Simulation summary

Crystal  Case  Functional  Remark  Result
methylated amorphous SiO2 with 2.8 × 10¹⁴ Si-CH3/cm² and 1.4 × 10¹⁴ OH/cm² (SiOCH model)  reaction O-H* + PCl3 → O-PCl2* + HCl, cell footprint 1.45 nm², gas pressure set to 10 Pa  transition-state theory on rev-vdW-DF2//r2SCAN+rVV10  this method missed its lab check on sticking probabilities; one patch of a glass that a learned potential made; the slab may have a lower form  log10 of the net rate per site in s⁻¹, ignoring competing reactions (150 °C) -11.3; log10 of the net rate per site in s⁻¹, ignoring competing reactions (250 °C) -9.2; log10 of the net rate per site in s⁻¹, ignoring competing reactions (350 °C) -7.8; log10 of the net rate per site in s⁻¹, ignoring competing reactions (450 °C) -6.7
bare ruthenium(0001)  reaction Ta(NMe2)5 → Ta(NMe2)4* + NMe2* (Ta(NMe2)5 = pentakis(dimethylamido)tantalum) at a full inhibitor layer of butanethiol (bound by BuSH → C4H9S* + ½ H2; 5.7 per nm²), less one molecule per cell,, cell footprint 1.57 nm², gas pressure set to 10 Pa  transition-state theory on optB88-vdW//r2SCAN+rVV10  not checked against measurements; from a constrained structure, not a true saddle; the final products' energy is unknown; with estimated vibrations  log10 of the net rate per site in s⁻¹, ignoring competing reactions (150 °C) -69.8; log10 of the net rate per site in s⁻¹, ignoring competing reactions (250 °C) -57.8; log10 of the net rate per site in s⁻¹, ignoring competing reactions (350 °C) -49.6
amorphous Si3N4 with surface densities of 4.3 NH2 and 4.3 NH per nm²  reaction BuCCH → C6H10* (in which the surface's Si-N bond parts; BuCCH = 1-hexyne), cell footprint 1.16 nm², gas pressure set to 10 Pa  transition-state theory on optB88-vdW//r2SCAN+rVV10  r2SCAN+rVV10 missed its lab check on sticking probabilities; its edge-sharing tetrahedra may be unusually reactive; one patch of a glass that a learned potential made; the slab has a lower form; with estimated vibrations  log10 of the net rate per site in s⁻¹, ignoring competing reactions (150 °C) -19.0; log10 of the net rate per site in s⁻¹, ignoring competing reactions (250 °C) -15.6; log10 of the net rate per site in s⁻¹, ignoring competing reactions (350 °C) -13.2; log10 of the net rate per site in s⁻¹, ignoring competing reactions (450 °C) -11.5
amorphous HfO2 with 6.7 OH/nm²  reaction OH* + triazole → C2H2N3* + H2O (triazole = 1,2,4-triazole), cell footprint 1.19 nm², gas pressure set to 10 Pa  transition-state theory on r2SCAN+rVV10  this method missed its lab check on sticking probabilities; a lower path may exist; one patch of a glass that a learned potential made  log10 of the net rate per site in s⁻¹, ignoring competing reactions (150 °C) 1.5; log10 of the net rate per site in s⁻¹, ignoring competing reactions (250 °C) 4.1; log10 of the net rate per site in s⁻¹, ignoring competing reactions (350 °C) 4.2; log10 of the net rate per site in s⁻¹, ignoring competing reactions (450 °C) 4.1